DFT results

## Pt2PdTe6 (space group P-31m, trigonal)
r²SCAN+rVV10 results
rigidity modulus: 33 GPa
Young's modulus: 84 GPa